Calculated properties

Calculations on the etch step (*Ge)SiHCl2 + HF(g) → *GeH + SiHCl2F(g) (HF breaking the last Si-Ge back bond) on hydrogen-terminated germanium (111) with one Ge-H bond per top-layer atom (lateral cell size: 1.25 nm²) with RPBE//r²SCAN+rVV10 (remark: r2SCAN+rVV10 missed its lab check on barriers) yield an E_a (from the adsorbed state) of 1.54 eV, a relative TS energy (separated reactants = 0) of 1.52 eV and an activation energy of the reverse reaction starting from the adsorbed products of 2.58 eV. Calculations on the reaction CH3(g) + H* → CH4(g) (abstraction by a radical) at a surface N adatom on H-covered AlN(0001)-2×2 with N adatoms (1.00 nm² cell) with ωB97M-V//r²SCAN+rVV10 (remark: r2SCAN+rVV10 missed its lab check on barriers; a higher saddle may lie on the way; an electron probably moves on adsorption; the barrier may be largely the molecule's release from another site; the surface has already gained unpaired spins) yield an E_a from the adsorbed state of 1.37 eV. With RPBE//r²SCAN+rVV10, we obtain for the reaction B(CH3)3(g) → B(CH3)2* + CH3* (dissociative adsorption) at the two atoms of one dimer (bare C and bare C) on diamond(001)-2×1 with H on all other surface sites (1.01 nm² simulation cell) (remark: r2SCAN+rVV10 missed its lab check on barriers) an E_a from the adsorbed state of 1.23 eV, a saddle-point energy relative to the separated reactants of 1.50 eV, a reverse barrier height E_b,rev of 2.15 eV and a maximum uphill energy along the reaction pathway, from any state to any later one of 1.50 eV. Calculations on the ligand transfer F* + SiHCl(CH3)2 → H* + SiFCl(CH3)2, which hands H to a top In atom (originally bonded to 3 O and 3 F) on fluorinated (111) surface of cubic bixbyite In₂O₃, 3.4 F atoms/nm² (in-plane supercell area: 1.78 nm2) with RPBE//r²SCAN+rVV10 (remark: r2SCAN+rVV10 missed its lab check on barriers; the reagent may bind far more strongly at the surface's O) yield an E_a from the adsorbed state of 1.08 eV and an E_a,overall (largest rise from any state to a later one, incl. desorption) of 1.46 eV. With rev-vdW-DF2//r²SCAN+rVV10, we obtain for the ligand transfer F* + B(CH3)3 → CH3* + BF(CH3)2, which hands CH3 to a top Zr atom (originally bonded to 6 F) on β-ZrF4(100) (1.54 nm² cell) (remark: r2SCAN+rVV10 missed its lab check on barriers; a lower path may exist) an E_a from the adsorbed state of 0.57 eV, a transition-state energy vs. reactants at infinite separation of 0.35 eV, an activation energy of the reverse reaction, measured from the adsorbed products of 0.18 eV and an E_a,overall (largest rise from any state to a later one, incl. desorption) of 1.04 eV. With rev-vdW-DF2//r²SCAN+rVV10, we obtain for the reaction Si-O-H* + SiMe3(NMe2) → Si-O-SiMe3* + HNMe2 (next cycle's ligand exchange; following O-H* + SiCl4 → O-SiCl3* + HCl and then O-SiCl3* + H2O → O-SiCl2(OH)* + HCl and then O-SiCl2(OH)* + H2O → O-SiCl(OH)2* + HCl and then O-SiCl(OH)2* + H2O → O-Si(OH)3* + HCl; the grafted Si is bonded to one O of the surface) on α-cristobalite SiO2(101) with 4.9 single silanols per nm² (1.63 nm² cell) (remark: r2SCAN+rVV10 missed its lab check on barriers; a barrierless path may exist) an activation energy E_a measured from the adsorbed state of 0.70 eV, a relative energy of the TS (separated reactants = 0) of -0.24 eV and a reverse barrier height measured from the adsorbed product state of 0.98 eV. Calculations on the reaction O-ZrCl3* + H2O → O-ZrCl2(OH)* + HCl (co-reactant's ligand exchange; following O-H* + ZrCl4 → O-ZrCl3* + HCl; the grafted Zr is bonded to one O and two OH of the surface) on hydroxylated α-Al2O3(0001), with 15.3 bridging OH per nm² (1.37 nm² cell) with RPBE//r²SCAN+rVV10 (remark: r2SCAN+rVV10 missed its lab check on barriers) yield an E_a as the largest rise from a minimum to a saddle point of 0.65 eV, a relative energy of the TS (separated reactants = 0) of 0.32 eV, a barrier of the reverse reaction (largest minimum-to-saddle energy rise) of 0.18 eV and an overall ΔE‡ including the desorption step (greatest rise from any state to any that follows it) of 0.65 eV. With HSE06-D3(BJ)//r²SCAN+rVV10 with a ωB97M-V cluster correction, we obtain for the reaction CH3* + H* → CH4(g) (recombinative desorption) at the two atoms of the upper terrace's last dimer (Si-CH3 and Si-H) on H-covered Si(001)-(2×1) with rebonded SB step edges, apart from the reacting sites (4.73 nm² simulation cell) (remark: r2SCAN+rVV10 missed its lab check on barriers; a bare dimer is flat rather than buckled in some state) an activation energy E_a of 3.11 eV. With r²SCAN+rVV10, we obtain for the reaction TaCl5 → TaCl4* + Cl* (dissociative adsorption) on bare TiN(100) (1.16 nm² cell) (remark: this method missed its lab check on barriers) an E_a from the adsorbed state of 1.04 eV, a saddle-point energy relative to the separated reactants of -3.60 eV and a reverse barrier height E_b,rev of 1.01 eV. Calculations on the reaction O-H* + O-Ga(OH)2* → (O)2Ga(OH)* + H2O (condensation; following O-H* + GaMe3 → O-GaMe2* + CH4 and then O-GaMe2* + H2O → O-GaMe(OH)* + CH4 and then O-GaMe(OH)* + H2O → O-Ga(OH)2* + CH4; the grafted Ga is bonded to one O and one OH of the surface) on hydroxylated β-Ga₂O₃ substrate, (010) face, OH site density 5.8 nm^-2 (terminal) and 5.8 nm^-2 (bridging) (1.37 nm² simulation cell) with r²SCAN+rVV10 (remark: not checked against measurements; a higher saddle may lie on the way; may be largely strain) yield an activation energy E_a of 0.45 eV and a reverse reaction barrier relative to the adsorbed product state of 0.04 eV. Calculations on the reaction O-H* + ZrCp(NMe2)3 → O-Zr(C5H5)(NMe2)2* + HNMe2 (first ligand exchange) on hydroxylated m-ZrO₂ ((1̄11)) with surface densities of 2.3 terminal OH, 2.3 bridging OH and 2.3 H₂O per nm² (1.33 nm² simulation cell) with r²SCAN+rVV10 (remark: this method missed its lab check on barriers; a lower path may exist) yield an E_a from the adsorbed state of 0.19 eV, a saddle-point energy relative to the separated reactants of -0.90 eV and a reverse reaction barrier relative to the adsorbed product state of 0.44 eV. Calculations on the ligand transfer Cl* + SiI(CH3)3 → I* + SiCl(CH3)3, which hands I to a top Mg atom (originally bonded to 5 Cl) on (101̄4)-oriented MgCl₂ surface (in-plane supercell area: 1.56 nm2) with HSE06-D3(BJ)//r²SCAN+rVV10 (remark: r2SCAN+rVV10 missed its lab check on barriers) yield an E_a from the adsorbed state of 1.19 eV, a transition-state energy vs. reactants at infinite separation of 0.43 eV and an activation energy of the reverse reaction, measured from the adsorbed products of 0.62 eV. Calculations on the ligand transfer F* + AlH(CH3)2 → H* + AlF(CH3)2, which hands H to a top Al atom (originally bonded to 5 F) on non-crystalline AlF₃ (in-plane supercell area: 1.39 nm2) with r²SCAN+rVV10 (remark: this method missed its lab check on barriers; a higher saddle may lie on the way; one site of one small amorphous model; the barrier may be largely the molecule's release from another site) yield an E_a from the adsorbed state of 0.97 eV, a transition-state energy vs. reactants at infinite separation of -1.03 eV and an activation energy of the reverse reaction, measured from the adsorbed products of 0.42 eV. With PBE0-D3(BJ) on r²SCAN+rVV10 geometries, we obtain for the reaction C-C + HBr → C-Br + H-C of one molecule with one C-C bond in a-C:H with a hydrogen content of 36 at.% (simulation cell C₉₆H₅₄) (at the bond with the most stable TS found) (remark: barely checked against measurements; the glass is a bond-switching model; probably about 0.2 eV too low, to judge by coupled cluster on molecules; the molecule may have easier ways to react) an E_act with respect to the molecule's most favorable state next to the bond of 0.87 eV. With RPBE//r²SCAN+rVV10, we obtain for the ligand transfer O* + MoF6 → O-MoF5* + F*, which hands F to a top Mg atom (originally bonded to 5 O) on bare MgO(100) surface (in-plane supercell area: 1.41 nm2) (remark: not checked against measurements; a higher saddle may lie on the way; a lower path may exist; the path was followed in a higher electronic state) an E_a from the adsorbed state of 1.14 eV and a transition-state energy vs. reactants at infinite separation of 0.42 eV. With RPBE//r²SCAN+rVV10, we obtain for the reaction AsH3(g) → AsH2* + H* (dissociative adsorption; AsH2 goes to the Ga atom and H to the As atom) at two bonded surface atoms (bare Ga and bare As) on bare (110) face of GaAs with +1.5% strain parallel to the surface (1.39 nm² simulation cell) (remark: r2SCAN+rVV10 missed its lab check on barriers) an E_a from the adsorbed state of 1.13 eV, a saddle-point energy relative to the separated reactants of 1.08 eV and a reverse barrier height E_b,rev of 1.23 eV. With RPBE//r²SCAN+rVV10, we obtain for the etch step (*N)3SiF + FNO(g) → (*N)2SiF2 + *N(NO) (FNO breaking the Si-N back bond) on amorphous Si₃N₄ terminated with 4.3 F atoms and 4.3 NH groups per nm² (Si site with initial bond lengths Si-F 1.58 Å and Si-N 1.73, 1.77, 1.80 Å, breaking the 1.77 Å bond, 1.16 nm² cell) (remark: r2SCAN+rVV10 missed its lab check on barriers; a lower path may exist; its edge-sharing tetrahedra may be unusually reactive; one patch of a glass that a learned potential made; one site of one small amorphous model; the saddle may be that of another motion; the surface is metastable, as it has a lower form) an E_a (from the adsorbed state) of 0.83 eV, a relative TS energy (separated reactants = 0) of 0.81 eV and a back-reaction barrier of 0.96 eV. Calculations on the reaction Zr-O + NH3 → Zr-NH2 + H-O of one molecule with one Zr-O bond in non-crystalline Zr₂Al₂O₇ (at the bond with the most stable TS found) with r²SCAN on r²SCAN+rVV10 geometries (remark: barely checked against measurements; a learned potential made the glass; probably about 0.2 eV too low, to judge by coupled cluster on molecules; the search is unsure in glasses with a metal; the attacked bond doesn't fully break) yield an E_act with respect to the molecule's most favorable state next to the bond of 1.27 eV. With rev-vdW-DF2//r²SCAN+rVV10, we obtain for the reaction C2H2(g) → C2H2* (addition to dangling bonds; one C atom bonds to the bare site) at a bare Si atom on otherwise H-passivated 3C-SiC(001)-2×1 (neighbouring Si capped by H, 1.52 nm² simulation cell) (remark: r2SCAN+rVV10 missed its lab check on barriers) an E_a from the adsorbed state of 0.10 eV, a saddle-point energy relative to the separated reactants of -0.06 eV, a reverse barrier height E_b,rev of 0.86 eV and a maximum uphill energy along the reaction pathway, from any state to any later one of 0.10 eV. With r²SCAN+rVV10, we obtain for the reaction Si2Cl6 → SiCl3* + SiCl3* (dissociative adsorption; SiCl3 = trichlorosilyl) on bare anatase TiO₂(101) (computational cell spanning 1.16 nm^2) (remark: this method missed its lab check on barriers) an activation energy E_a measured from the adsorbed state of 1.23 eV, a relative energy of the TS (separated reactants = 0) of 0.38 eV, an energy barrier in the reverse direction of 1.34 eV and a maximum cumulative rise in energy from any state to a later one on the reaction profile, net of any dips of 1.23 eV. With RPBE//r²SCAN+rVV10, we obtain for the reaction N2H4 → NHNH2* + H* (dissociative adsorption) on uncovered Ag(111) surface (1.15 nm² simulation cell) (remark: r2SCAN+rVV10 missed its lab check on barriers) an E_a from the adsorbed state of 1.79 eV, a saddle-point energy relative to the separated reactants of 1.76 eV and a reverse barrier height E_b,rev of 0.14 eV. Calculations on the etch step (*NH)2(*O)Si(OH) + HF(g) + HF(g) → (*NH)2(*O)SiF + HF(g) + H2O(g) (HF replacing OH, with a second HF as the proton's relay) on amorphous Si₂N₂O with surface concentrations [NH₂] = 1.7 nm⁻², [OH] = 3.4 nm⁻² and [NH] = 3.4 nm⁻² (Si center, neighbors before reaction O (1.62 Å), O (1.66 Å), N (1.70 Å) and N (1.73 Å), scission of the 1.62 Å bond, 1.18 nm² cell) with HSE06-D3(BJ)//r²SCAN+rVV10 (remark: r2SCAN+rVV10 missed its lab check on barriers; a higher saddle may lie on the way; its edge-sharing tetrahedra may be unusually reactive; one patch of a glass that a learned potential made; one site of one small amorphous model; the saddle covers only a later part of the step; the surface is metastable, as it has a lower form) yield an E_a (from the adsorbed state) of 1.58 eV and a relative TS energy (separated reactants = 0) of -0.01 eV. With r²SCAN+rVV10, we obtain for the reaction Si-O + H2S → Si-SH + H-O of one molecule with one Si-O bond in borophosphosilicate glass with three B and two P to 14 Si (modelled as Si28B6P4O75) (at one 1.66 Å bond picked for a low transition state, with the attacked Si bonded to 4 O, and the leaving O to 1 P and 1 Si at an angle of 123° to the bond) (remark: barely checked against measurements; the glass is a bond-switching model; other bonds change too; probably about 0.2 eV too low, to judge by coupled cluster on molecules) an E_act with respect to the molecule's most favorable state next to the bond of 1.20 eV. With RPBE//r²SCAN+rVV10, we obtain for the etch step Br2(g) → Br and Br, at the surface (Br2 breaking its Br-Br bond) on clean hexagonal La₂O₃(0001) (lateral cell size: 1.20 nm²) (remark: not checked against measurements; a lower path may exist; no saddle was found) an E_a (from the adsorbed state) of 0.22 eV.